We ran transition-state theory on rev-vdW-DF2//r2SCAN+rVV10 (no better than guessing on published processes) on the initial uptake of tetrakis(ethylmethylamido)hafnium after the inhibitor (dimethylamino)trimethylsilane (100 Pa; a full layer wherever it stays) on adsorbate-free W(110) against non-crystalline Si3N4 with 4.3 NH2 and 4.3 NH per square nanometre (precursor pressure of 10 Pa) (remark: this method missed its lab check on sticking probabilities; first steps on ideal surfaces, not a film's selectivity; one patch of a glass that a learned potential made; the slab has a lower form; this approach missed its lab check on selectivity; uptake on W(110) may be too high) and found that its log10 uptake rate on W(110) minus log10 uptake rate on Si3N4 at 150 °C is -16.7, its log10 uptake rate on W(110) minus log10 uptake rate on Si3N4 at 250 °C is -14.0 and its log10 uptake rate on W(110) minus log10 uptake rate on Si3N4 at 350 °C is -12.1.